With PET-MAD-S 1.6 (machine-learned potential), we obtain for chromium lead oxide (CrPb2O5) (C2/m) (+0.8% [100] uniaxial strain) an energy relative to the unstrained cell of 0.210 meV/atom and a uniaxial stress, positive in tension of 0.525 GPa.
With PBE+D3(BJ), we obtain for SnTaS2Se2 (P3m1) a formation energy of -0.5 eV per atom.
With MACE-MPA-0 (machine-learned potential), we obtain for ordered In0.5Ga0.5Sb (P3m1) (uniaxially strained by -3.6% along [11-20], zero transverse strain) an energy relative to the unstrained cell of 10.34 meV/atom and a uniaxial stress, positive in tension of -2.839 GPa.
With PBE, we obtain for tetragonal Nb5Ge3 (biaxially strained by -4.5% in the (110) plane) a volume of 16 Å³ per atom.
With PET-OMAD-S (machine-learned potential), we obtain for Ti4InAlC2 (P-6m2) (-3% biaxial strain in the (0001) plane) a volume of 14 Å³ per atom.
With rSCAN, we obtain for zirconium vanadium nitride (ZrVN2) (R-3m) (remark: doubtful: it includes the strain energy of another functional's geometry) a formation energy of -1.5 eV per atom.
Calculations on sodium gallium sulfide (NaGaS2) (P-6m2) with r2SCAN+rVV10 yield a density of states within about 0.2 eV of the Fermi level of 0.594 states/eV per atom.
Calculations on iridium nickel silicide (IrNiSi2) (Pm) with MACE-MPA-0 (machine-learned potential) yield a formation energy of -0.6 eV per atom.
With SevenNet-l3i5 (machine-learned potential), we obtain for MoP (molybdenum phosphide) (P-6m2) a lowest optical phonon at the zone centre (negative if imaginary) of 331.9 cm⁻¹.
Calculations on NbWMo2 intermetallic (P2/m) (ε_biax = +2% in the (001) plane, all other strains zero) with revTPSS yield a density of states within about 0.2 eV of the Fermi level of 0.470 states/eV per atom, a mean Fermi velocity of 7.063 10⁵ m/s, an energy relative to the unstrained cell of 22.46 meV/atom and a mean in-plane stress, positive in tension of 10.98 GPa.
With HSE06, we obtain for LaYO3 (lanthanum yttrium oxide) (P-3m1) a calculated smallest direct gap of 5.503 eV.
Calculations on ZrPbNAs (P3m1) (at p = 2 GPa) with rev-vdW-DF2 yield a lattice constant a of 3.436 Å, a lattice constant c of 8.496 Å, a density of 7.404 g/cm³, a mean distance to the nearest neighbour of 2.406 Å, a shortest distance from As to its first shell of neighbours of 2.661 Å and a longest distance from As to its first shell of neighbours of 2.661 Å.
Calculations on Sn2CGe (P-4m2) with PBEsol yield a volume of 22 Å³ per atom.
Calculations on ordered Hf0.5Ti0.5NbC2 (R3m) with PET-OMat-S (machine-learned potential) yield a bulk modulus of 259 GPa.
With LAK, we obtain for InC (P63mc) a volume of 18 Å³ per atom.
With PBE, we obtain for lithium iodide (Li2I3) (R-3c) (at p = 8 GPa) a lattice constant a of 6.355 Å, a lattice constant c of 20.30 Å, a density of 5.536 g/cm³, a mean distance to the nearest neighbour of 2.724 Å and a mean distance from the Li site to its 7 nearest neighbours of 2.802 Å.
With r2SCAN+D3(BJ), we obtain for MnC2O6 (P2_1/c) (biaxially strained by -2.4% in the (001) plane) a net magnetic moment of 0.3 μB per atom.
Calculations on La2GaAlO6 (P4/mmm) (at 7.5 GPa) with PBEsol yield a volume of 11 Å³ per atom.
Calculations on TiHfCSi (Pmn2_1) (biaxially strained by +1.2% in the (001) plane) with PBEsol yield a volume of 14 Å³ per atom.
With PBEsol, we obtain for ordered Na0.5Li0.5Cl (P4/mmm) (biaxially strained by -1.5% in the (001) plane) a calculated band gap of 5.3 eV.
Calculations on HfNb3Si3Ge (Pm) (-0.5% uniaxial strain along [010]) with PBE yield a density of states within about 0.2 eV of the Fermi level of 0.572 states/eV per atom, an energy relative to the unstrained cell of 0.188 meV/atom and a uniaxial stress, positive in tension of -0.748 GPa.
Calculations on a 2D form of ZrSe2 (zirconium diselenide) with PET-OMAD-S (machine-learned potential) yield a mean in-plane Young's modulus of the sheet of 59.97 N/m.
With PBE+D3(BJ), we obtain for HgO (mercuric oxide) (Imm2) (remark: doubtful) an energy relative to the Pnma structure of 121.2 meV/atom.
Calculations on In3GaTe2S2 (P3m1) (+0.75% biaxial strain in the (0001) plane) with r2SCAN+D3(BJ) yield a hole mass (harmonic mean over directions) of 0.307 m_e, an energy relative to the unstrained cell of 0.847 meV/atom and a mean in-plane stress, positive in tension of 0.638 GPa.
Calculations on ordered Hf0.5Zr0.5S2 (P2/m) (in the unit cell of HfTiS4) with PBE+D3(BJ) yield a calculated smallest direct gap of 0.596 eV.
Calculations on platinum nickel silicide (Pt3NiSi4) (Pm) with WC (remark: doubtful: it includes the strain energy of another functional's geometry) yield a formation energy of -0.7 eV per atom.
With HSE06@PBE, we obtain for Cd2Zn8S8TeSe (Pm) (-0.75% uniaxial strain along [100]) a calculated smallest direct gap of 1.593 eV.
With RPBE+SOC, we obtain for Zn2Bi intermetallic (P6/mmm) a calculated band gap of 0.0 eV.
Calculations on ordered Sn0.25Ge0.75Se (C2/m) (biaxially strained by -0.5% in the (001) plane) with WC yield an energy relative to the unstrained cell of 0.445 meV/atom and a mean in-plane stress, positive in tension of -0.610 GPa.
With revTPSS, we obtain for gold indium antimonide (Au3In2Sb) (C2/m) a density of states within about 0.2 eV of the Fermi level of 0.356 states/eV per atom.
Calculations on tungsten niobium sulfide (W3NbS8) (P-6m2) (biaxially strained by +1.5% in the (0001) plane) with PBE+D3(BJ) yield a volume of 18 Å³ per atom.
With MACE-MPA-0 (machine-learned potential), we obtain for CuPt-ordered In0.5Ga0.5As a shear modulus (Hill average) of 22.91 GPa, a Young's modulus (Hill average) of 60.10 GPa, an elastic constant C11 of 89.16 GPa, an elastic constant C12 of 36.63 GPa, an elastic constant C13 of 30.63 GPa and an elastic constant C33 of 105.2 GPa.